Calculated properties

crystal  symmetry  theory  enthalpy of formation [eV/atom]
Ba2Ge3Si  Pnma  r²SCAN+rVV10  -0.59
MnC4O5N  C2/c, No. 15  r²SCAN+rVV10  -0.63
Pd6Pt3AsTe17  P3m1, No. 156  r²SCAN  -0.36
LiZn2BO4  Pmn21  r²SCAN  -2.08
SrCaBe(SO4)F4  I-4m2, No. 119  r²SCAN+rVV10  -3.18
Mg9In14GeS32  R3m, No. 160  r²SCAN  -1.03
Li2WReN4  Pmma, No. 51  r²SCAN  -0.70
Sr2Si3O8  P21/c, No. 14  PBE0  -3.06
CaBi2O4  I4/mmm, No. 139  r²SCAN+rVV10  -1.87
Mn2GeO6  P42/mnm, No. 136  r²SCAN+U  -1.86
Ti4Ga2C3  P-3m1  r²SCAN  -0.79
Bi4Cu2O4Te3  I4/mmm, No. 139  HSE  -0.67